Calculated properties

According to r²SCAN, monoclinic TaS3 in P21/m has a polarization-dependent reflectance difference (633 nm) of 27 points.

At the linear response in r²SCAN level, NaTl-type LiZn (spin-orbit: if heavy) shows a total EPC strength of 0.44.

According to r²SCAN+U, FeAlO3 in R3c has a mass density of 4.68 g/cm³ and a formation energy ΔEcp relative to the most competing phases of 28 meV per atom.

According to r²SCAN, InSnS2 in P4/mmm has a K0 of 61 GPa.

According to r²SCAN+rVV10, the (110) surface of zinc-blende AlP has an E_surf of 1.17 J/m^2.

At the r²SCAN+U level, MnMo2O4 in Fd-3m, No. 227 (remark: the magnetic order is undecided) shows a maximum local magnetic moment of 4.08 Bohr magnetons, a saturation magnetisation μ_0M_s of 0.00 T and a ferromagnetic stabilization energy relative to the lowest competing magnetic order of -138 meV per magnetic atom.

At the an independent-particle absorption spectrum (r²SCAN, shifted to G0W0's gap) level, Mg19BeSe19S in R3m, No. 160 (gap: G0W0, wavelength: 589, thickness: 500) shows a calculated absorption onset relative to the band gap of 1.91 eV, a real refractive index (589 nm) of 2.38 and a birefringence (λ = 589 nm) of 0.013.

At the r²SCAN+rVV10 level, TlSmW2O8 in C2/c, No. 15 shows a ΔHf of -2.62 eV per atom.

At the PBEsol level, MgTi2C in P6_3/mmc, No. 194 shows a total magnetic moment per atom of 0.00 Bohr magnetons per atom.

At the HSE06 level, Cu2SiTe3 in Cc, No. 9 shows a ΔHf of -0.20 eV per atom.

At the MPB, on r²SCAN with the gap of HSE06 level, tri-alpha-PbO2-type ZnTa2O6 shows a smallest centre-to-centre separation of a waveguide pair at λ = 532 nm of 771 nm.

According to HSE06, K2BaPdV2O8 in P-1, No. 2 has a calculated bandgap energy of 3.37 eV.